| compound | space group | system | functional | remark | result |
|---|---|---|---|---|---|
| Pd3Se | #63 | (110) surface plane, 13.6 Å thick layer | r²SCAN | - | mean nearest-neighbour distance 2.405 Å; film thickness t from the outermost nuclear positions 12.64 Å; minimum interatomic distance 2.360 Å |
| SrMgHfPt2 | I-4m2 | (100) surface, 6.5 Å film | DFT-LDA | doubtful: it includes the strain energy of another functional's geometry | surface energy per unit area 1.48 J/m² |
| Zn3S2Te | #186 | - | Stillinger-Weber (force field) | without LO-TO splitting | highest Γ-point phonon frequency 445 cm-1 |
| In2GeS | #122 | (110) surface plane, 6.3 Å thick layer | r²SCAN | - | conduction band minimum below the vacuum level 4.17 eV |
| YMoN3 | P21/m | - | DFT-LDA | - | computed minimum vertical band gap 1.223 eV |
| calcium tellurate (CaTeO4) | #13 | Sc-for-Ca substitution, 1 out of 8 | GGA-PBEsol | - | substitution energy E_sub -0.75 eV |
| Ga3InPAs3 | #160 | (11-20) surface plane, 8.1 Å thick layer | GGA-PBEsol | - | conduction band minimum below the vacuum level 4.02 eV |
| VTa3 | #225 | (110) surface plane, 9.1 Å thick layer | MVS | - | workfunction 5.00 eV |
| Ti2Ni3Cu3 | R32 | (10-10) surface, 9.8 Å film | GGA-PBEsol | - | computed band gap 0.00 eV |
| Pd6Ca2Sb | #12 | (110) surface plane, 9.7 Å thick layer | r²SCAN | - | computed band gap 0.00 eV |
| KCsH2Br4 | #97 | - | r²SCAN | - | CBM effective mass 0.38 m_0 |
| Hf5VC2N4 | P3m1 | neutral C interstitial, 48-atom cell, from the pure elements | r2SCAN+rVV10 | - | defect formation energy 3.56 eV |
| AlY3Se2 | #71 | - | HSE12s | - | density of states within about 0.2 eV of the Fermi energy 0.186 states/eV per atom |
| Cu2UBa2S5 | #12 | neutral S vacancy (site 3 of 3), supercell size: 30 atoms | r²SCAN | - | net spin magnetisation per cell 6 μ_B; largest local magnetic moment (spin contribution) 2.119 μ_B |
| GaNi2La2 | #15 | - | HSE | doubtful: it includes the strain energy of another functional's geometry | ΔEf -0.49 eV per atom |
| SbSe2 | #166 | two-dimensional crystal, layer number N = 1 | r2SCAN+D3(BJ) | - | ΔEf -0.09 eV per atom |